DFT results

Compound	Symmetry	System	Method	Remark	Result
PbPdO2	Imma	neutral vacancy on the lead sublattice, calculated in a cell of 32 atoms	r2SCAN+rVV10	-	electronic density of states near the Fermi level (within about 0.4 eV) 0.328 states/eV per atom
WMo2Ge3Si3	Cm	neutral vacancy on the germanium sublattice (next to 3 Mo, 5 Si and 2 W), calculated in a cell of 27 atoms	HSE06	-	electronic density of states near the Fermi level (within about 0.4 eV) 0.319 states/eV per atom
CoNi3Al4	C2/m	gallium at the cobalt position, on 1 of 4 sublattice sites	r2SCAN	-	electronic density of states near the Fermi level (within about 0.4 eV) 0.377 states/eV per atom; spin polarisation of the electronic states near the Fermi level -13.16 %; total spin magnetic moment of the cell 3.689 μ_B; max. atomic spin moment ms 1.168 μ_B
Hf4SbAs2P	P-6m2	-	optB88-vdW	-	electronic density of states near the Fermi level (within about 0.4 eV) 0.302 states/eV per atom
Nb2Ni3Si	P63/mmc	neutral vacancy on the silicon sublattice, calculated in a cell of 36 atoms	PBEsol	doubtful: the average over energy may be far from the value at the Fermi level itself, and can even change the other way	electronic density of states near the Fermi level (within about 0.4 eV) 1.212 states/eV per atom
Hf2Ta5NbC6	Cm	small pair separation	PBEsol	-	electronic density of states near the Fermi level (within about 0.4 eV) 0.430 states/eV per atom; defect–defect interaction energy (negative if attractive) 0.072 eV
CoCuAl	P3m1	neutral cobalt-on-aluminum antisite, calculated in a cell of 27 atoms	r2SCAN	-	electronic density of states near the Fermi level (within about 0.4 eV) 0.543 states/eV per atom; spin polarisation of the electronic states near the Fermi level -40.94 %; total spin magnetic moment of the cell 14.23 μ_B; max. atomic spin moment ms 1.622 μ_B
TiSi2	P3212	-	r2SCAN	-	electronic density of states near the Fermi level (within about 0.4 eV) 0.381 states/eV per atom
CaNi3CuB	P6/mmm	cobalt at the copper position, on 1 of 6 sublattice sites	r2SCAN+rVV10	-	electronic density of states near the Fermi level (within about 0.4 eV) 0.411 states/eV per atom; spin polarisation of the electronic states near the Fermi level -13.68 %; total spin magnetic moment of the cell 2.112 μ_B; max. atomic spin moment ms 1.948 μ_B
Ti2Al2Hf2C5	R-3m	Si substituting for C (5-fold site), 1 in 15	GAM	doubtful: the cells may differ in a second way, such as a distortion that only some of them made, so their differences needn't come from the stated change	electronic density of states near the Fermi level (within about 0.4 eV) 0.287 states/eV per atom
V3Ga2N	P4132	C substituting for N, 1 in 4	r2SCAN	-	electronic density of states near the Fermi level (within about 0.4 eV) 0.554 states/eV per atom
A15 Nb3Sn	-	molybdenum at the niobium position, on 1 of 24 sublattice sites	OFR2	-	electronic density of states near the Fermi level (within about 0.4 eV) 1.129 states/eV per atom
Nb4GeSe8	P-1	neutral vacancy on the niobium sublattice (site 1 of 2), calculated in a cell of 26 atoms	HSE12	-	electronic density of states near the Fermi level (within about 0.4 eV) 0.189 states/eV per atom
Ag4SnBi	F-43m	silicon at the bismuth position, on 1 of 4 sublattice sites	PBEsol	-	electronic density of states near the Fermi level (within about 0.4 eV) 0.342 states/eV per atom
Zr3GeN	Cmcm	-	PBEsol	-	electronic density of states near the Fermi level (within about 0.4 eV) 0.471 states/eV per atom
RuCoNi2Si8	I4/mmm	neutral ruthenium-on-silicon antisite (site 1 of 2), calculated in a cell of 24 atoms	PBEsol	doubtful: it relaxed to a cell whose proportions differ from the given one's by over 8%	electronic density of states near the Fermi level (within about 0.4 eV) 0.316 states/eV per atom
Cd3CoO4	Pm-3m	-	PBEsol	not the ground state	electronic density of states near the Fermi level (within about 0.4 eV) 0.526 states/eV per atom; spin polarisation of the electronic states near the Fermi level -84.79 %; GH 43.82 GPa; polycrystalline Young's modulus (Hill) 120.2 GPa; highest zone-center phonon frequency of the computed cell 426.1 cm^-1; max. atomic spin moment ms 2.590 μ_B
Ba2IrAgC	P4/mmm	neutral iridium-on-silver antisite, calculated in a cell of 30 atoms	PBEsol	-	electronic density of states near the Fermi level (within about 0.4 eV) 0.393 states/eV per atom
G-phase MnAl12	-	gallium at the aluminum position, on 1 of 24 sublattice sites	HSE06	-	electronic density of states near the Fermi level (within about 0.4 eV) 0.235 states/eV per atom
MgTaN2	I41/amd	-	LDA	-	electronic density of states near the Fermi level (within about 0.4 eV) 0.203 states/eV per atom
Pd5AuAg2	Pbam	neutral gold-on-palladium antisite (site 1 of 3), calculated in a cell of 32 atoms	r2SCAN+SOC	-	electronic density of states near the Fermi level (within about 0.4 eV) 0.797 states/eV per atom
NbSe2	P63/mmc	sulfur at the selenium position (site 2 of 2), on 1 of 32 sublattice sites	LDA	doubtful: the cells may differ in a second way, such as a distortion that only some of them made, so their differences needn't come from the stated change	electronic density of states near the Fermi level (within about 0.4 eV) 0.615 states/eV per atom
V3CuAg	Fmm2	-	SOGGA	-	electronic density of states near the Fermi level (within about 0.4 eV) 0.839 states/eV per atom
ScPtIn2	Cmcm	Ag substituting for In, 1 in 16	HSE06	-	electronic density of states near the Fermi level (within about 0.4 eV) 0.296 states/eV per atom